Within r²SCAN with HSE06 band edges, a K atom occupying a Ba lattice site in Ba₄TiN₄ (barium titanium nitride) (space group P1̄) (crystallographic site 2i, (x, y, z) = (0.25, 0.73, 0.46)) is found to have an unpaired-electron count n_unp at a net charge of +2 of 1 and an unpaired-electron count n_unp at a net charge of -1 of 0.00.
Nb on Zr's site in SrZr6O2F22 (space group P63mc) (site 6c at 0.17 0.83 0.38) was studied in r²SCAN with HSE06 band edges (remark: The perfect crystal gains by a distortion that a defect or a carrier set off in another calculation, so it is probably unstable at 0 K, and these numbers are for the undistorted form), where its unpaired-electron count n_unp at a net charge of -1 equals 2.
Within r²SCAN with HSE06 band edges, an As-site vacancy in CaAs₂O₆ (space group P3̄1m) is found to have an unpaired-electron count n_unp at a net charge of +1 of 2.
O on the F site in MoTmO₄F (space group C2/m) was studied in r²SCAN with HSE06 band edges, where its unpaired-electron count n_unp at a net charge of +2 equals 1.
Within r²SCAN with HSE06 band edges, the B self-interstitial in alpha-rhombohedral B (remark: further charges may be stable) is found to have an unpaired-electron count n_unp at a net charge of 0 of 1 and an unpaired-electron count n_unp at a net charge of -1 of 0.00.
Within r²SCAN with HSE06 band edges, Cl on O's site in CsTa3O6(SeO3)2 (space group P-3m1) (site 6i at 0.49 0.51 0.82) is found to have an unpaired-electron count n_unp at a net charge of +1 of 0.00, an unpaired-electron count n_unp at a net charge of 0 of 1 and an unpaired-electron count n_unp at a net charge of -1 of 0.00.
O vacancy in La2ScAlO6 (space group P21/c) (site 4e at 0.19 0.01 0.26) was studied in r²SCAN with HSE06 band edges, where its unpaired-electron count n_unp at a net charge of -2 equals 2.
Within r²SCAN with HSE06 band edges, a Ga-site vacancy in GaAl₂P₃ (gallium aluminum phosphide) (space group Cc) (remark: further charges may be stable) is found to have an unpaired-electron count n_unp at a net charge of +3 of 0.00 and an unpaired-electron count n_unp at a net charge of +1 of 0.00.
Within r²SCAN with HSE06 band edges, Ta vacancy in BiTaO4 (space group Pnna) is found to have an unpaired-electron count n_unp at a net charge of +3 of 2.
The Mg self-interstitial in ordered Mg₀.₈Zn₀.₂O (space group C2/m) was studied in r²SCAN with HSE06 band edges (remark: further charges may be stable), where its unpaired-electron count n_unp at a net charge of +2 equals 0.00, its unpaired-electron count n_unp at a net charge of +1 equals 1 and its unpaired-electron count n_unp at a net charge of 0 equals 0.00.
Interstitial O in BaGeTeO6 (space group P312) was studied in r²SCAN with HSE06 band edges, where its unpaired-electron count n_unp at a net charge of -2 equals 0.00.
Within r²SCAN with HSE06 band edges, an O-site vacancy in Mg₃V₂O₈ (magnesium vanadium oxide) (space group R3̄m) (Wyck. 18h, x/a = 0.15, y/b = 0.85, z/c = 0.58) (remark: further charges may be stable) is found to have an unpaired-electron count n_unp at a net charge of 0 of 2.
A Ni atom occupying a Ti lattice site in TiO₂(B) (crystallographic site 4i, (x, y, z) = (0.1, 0, 0.21)) was studied in r²SCAN with HSE06 band edges, where its unpaired-electron count n_unp at a net charge of +4 equals 2.
A U-site vacancy in Li₄UO₅ (lithium uranium oxide) (space group I4/m) was studied in r²SCAN with HSE06 band edges, where its unpaired-electron count n_unp at a net charge of +2 equals 4.
An As-site vacancy in HoAsO₄ (space group I4₁/amd) was studied in r²SCAN with HSE06 band edges, where its unpaired-electron count n_unp at a net charge of +3 equals 2.
Within r²SCAN+rVV10 with HSE06 band edges, Te vacancy in Cu6NbVTe8 (space group P-42m) (site 4n at 0.25 0.25 0.37) (remark: further charges may be stable) is found to have an unpaired-electron count n_unp at a net charge of 0 of 2.
Within r²SCAN with HSE06 band edges, the N self-interstitial in Ca₄SiN₄ (space group P2₁/c) (remark: further charges may be stable) is found to have an unpaired-electron count n_unp at a net charge of +3 of 0.00.
Within r²SCAN with HSE06 band edges, interstitial O in SrNb2O6 (space group P21/c) is found to have an unpaired-electron count n_unp at a net charge of +4 of 0.00 and an unpaired-electron count n_unp at a net charge of +1 of 1.
A C atom occupying a N lattice site in Ba₂NH (space group R3̄m) was studied in r²SCAN with HSE06 band edges, where its unpaired-electron count n_unp at a net charge of +3 equals 2.
A C atom occupying an O lattice site in beta-VAgO₃ (space group Cm) (Wyckoff position 2a (0.43, 0, 0.85)) was studied in r²SCAN with HSE06 band edges, where its unpaired-electron count n_unp at a net charge of +2 equals 2 and its unpaired-electron count n_unp at a net charge of 0 equals 2.
Within r²SCAN with HSE06 band edges, a S atom occupying a Cl lattice site in KZn₂BO₃Cl₂ (space group R32) is found to have an unpaired-electron count n_unp at a net charge of +2 of 1 and an unpaired-electron count n_unp at a net charge of +1 of 0.00.
A Nb atom occupying a Zr lattice site in Lu₂ZrO₅ (lutetium zirconium oxide) (space group Cmcm) was studied in r²SCAN with HSE06 band edges, where its unpaired-electron count n_unp at a net charge of -2 equals 1.
A H-site vacancy in K₄B₁₀O₁₉H₄ (space group C2/c) (8f site at (0.17, 0.09, 0.85)) was studied in r²SCAN with HSE06 band edges, where its unpaired-electron count n_unp at a net charge of +1 equals 0.00, its unpaired-electron count n_unp at a net charge of 0 equals 1 and its unpaired-electron count n_unp at a net charge of -1 equals 0.00.
Within r²SCAN with HSE06 band edges, the B self-interstitial in BeNa₂B₂O₅ (space group C2/c) (remark: further charges may be stable) is found to have an unpaired-electron count n_unp at a net charge of +3 of 0.00, an unpaired-electron count n_unp at a net charge of +1 of 0.00, an unpaired-electron count n_unp at a net charge of 0 of 1 and an unpaired-electron count n_unp at a net charge of -1 of 0.00.